DFT results

A sheet of alpha-PtO2 (P-3m1, no. 164) (4 ML) was studied in PBE+D3(BJ), where its average nearest-neighbor distance ⟨d_NN⟩ equals 2.042 Å, its geometric thickness (center to center of the outermost atoms) equals 14.49 Å and its mean interlayer distance equals 4.199 Å.
A (100)-oriented surface of theta-Al2O3 (17.4 Å slab) was studied in DFT-PBE, where its surface energy σ equals 0.6 J/m². Experiment gives Al2O3 (phase not stated) a mean surface energy of 0.905 J/m² (face).
A sheet of rhombohedral GeSb2Te4 (1 monolayer) was studied in rev-vdW-DF2, where its average nearest-neighbor distance ⟨d_NN⟩ equals 2.996 Å, its geometric thickness (center to center of the outermost atoms) equals 10.90 Å and its cell parameter a equals 4.261 Å.
Within DFT-PBEsol, P_Si in Ge2Si (F222, no. 22) (biaxially strained by -1% in the (110) plane ({100} in cubic notation), substituted fraction 1/10) is found to have a calculated widest band gap in the vicinity of the Fermi level of 0.314 eV and a calculated energy gap between occupied and unoccupied states of 0.000 eV.
Within DFT-PBE, the (100) surface of Al2SeS (Pmn21) (9.4 Å film) is found to have a surface energy σ of 0.6 J/m².
Within PBE0@PBE, the (001) surface of Li4NH (I41/a) (7.4 Å film) is found to have a calculated energy gap of 2.5 eV.
Mg substituting for Ga (site 3 of 4) in Ag4Ga4S6TeSe (P1) (12.5% Mg) was studied in r2SCAN0, where its calculated energy gap between occupied and unoccupied states equals 0.000 eV.
Zr_Th in ThRhGa (P-62m, no. 189) (16.7% Zr doping) was studied in r2SCAN+SOC, where its average DOS within approximately ±0.4 eV of the Fermi level equals 0.624 states/eV per atom.
Within DFT-PBEsol, H_i⁰ in Ti2TaNbB8 (Pmmm, no. 47) (supercell of 24 atoms) is found to have a maximum host-atom displacement of 0.033 Å.
fcc Co was studied in DFT-PBE, where its cell parameter a equals 3.523 Å, its density equals 8.954 g/cc, its average nearest-neighbor distance ⟨d_NN⟩ equals 2.491 Å and its shortest nearest-neighbor distance equals 2.491 Å. Experimentally, it has a = 3.544 Å (γ (β), face-centered cubic) and a density of 8.8 g/cm³ (fcc, 298 K).
Within DFT (r2SCAN), MgZnO2 (Cm, no. 8) is found to have a cell parameter a of 5.636 Å, a b of 9.759 Å and a lattice constant c of 5.162 Å.
InGaAl2N4 (Cm) was studied in DFT-PBE, where its cell parameter a equals 11.95 Å, its b equals 3.253 Å, its lattice constant c equals 5.660 Å, its density equals 5.020 g/cc, its average nearest-neighbor distance ⟨d_NN⟩ equals 1.944 Å and its β (conventional cell) equals 117.7 °.